{"formula": "ZnIn₂O₄", "sg": "Pnma", "case": "-2.4% [100] uniaxial strain", "xc": "r2SCAN", "calculated electronic band gap [eV]": 1.25}
{"formula": "Pd₅B", "sg": "I4/mmm", "case": "-1.2% [110] uniaxial strain", "xc": "PBE", "unit cell dimension a [Å]": 3.092, "c [Å]": 17.86, "crystallographic density D_x [g/cc]": 10.56, "⟨d_NN⟩ [Å]": 2.262, "smallest first-neighbour distance of boron [Å]": 1.983, "longest B–neighbour distance in the first coordination sphere [Å]": 2.198}
{"formula": "Sn3SiO8", "sg": "R-3", "case": "+1% biaxial strain in the (0001) plane", "xc": "PBEsol", "unit cell dimension a [Å]": 6.976, "c [Å]": 8.773, "crystallographic density D_x [g/cc]": 6.900, "⟨d_NN⟩ [Å]": 1.919, "smallest first-neighbour distance of silicon [Å]": 1.844, "longest Si–neighbour distance in the first coordination sphere [Å]": 1.844}
{"formula": "Sr₂SnS₄", "sg": "Ama2", "case": "-1% [100] uniaxial strain", "xc": "r2SCAN", "elastic strain energy [meV/atom]": 0.358, "axial stress under uniaxial loading (tensile positive) [GPa]": -0.389}
{"formula": "RhPtAl₂", "sg": "P4/mmm", "case": "-0.75% equibiaxial strain in (001)", "xc": "PBEsol", "strain component in the direction normal to (001) [%]": 0.632}
{"formula": "Ba₃SeTe₂", "sg": "P6̄m2", "xc": "PBE", "bulk modulus B [GPa]": 30}
{"formula": "α-WSnO₄", "case": "+1% equibiaxial strain in (100)", "xc": "PBEsol", "elastic strain energy [meV/atom]": 1.209, "average in-plane stress (tensile positive) [GPa]": 1.730}
{"formula": "2H-WSe₂", "case": "-0.8% [11̄00] uniaxial strain", "xc": "GFN1-xTB (tight binding)", "elastic strain energy [meV/atom]": 0.679, "axial stress under uniaxial loading (tensile positive) [GPa]": -1.438}